DFT results

## gas-phase ligand exchange TiHCpCl2 + BH3 → TiH2CpCl + BH2Cl
ωB97X-D3(BJ) results
d(Ti-Cl) for the reacting bond of reactant 1: 2.21 Å
MBO(Ti–Cl) for the reacting bond in the first reactant: 1.11
Hirshfeld charge of Ti in the first reactant: 0.33 e
reacting B-H bond distance in reactant 2: 1.20 Å
BO_Mayer(B–H) of the reacting bond in reactant 2: 0.98
boron partial charge in reactant 2 (Hirshfeld scheme): 0.18 e

## entrance-channel complex for gas-phase formation of Ti(SiCl3)(CH3)Cl2 from Ti(CH3)Cl3 and SiCl2 by insertion, singlet
ωB97X-D3(BJ) results
Ti-Cl bond length (bond that breaks during the reaction): 2.61 Å
Ti–Cl Mayer BO (bond cleaved in the reaction): 0.41
separation of the titanium and silicon atoms between which the reaction forms a bond: 3.17 Å
titanium-silicon bond order from Mayer analysis for the bond that the reaction forms: 0.05
separation of the silicon and chlorine atoms between which the reaction forms a bond: 2.21 Å
silicon-chlorine bond order from Mayer analysis for the bond that the reaction forms: 0.86